DFT results

## Fe₂Mo (#194)
DFT-PBEsol results
remark: doubtful
spin polarisation near the Fermi level: 9.72 %
largest spin moment on one atom: 1.020 μB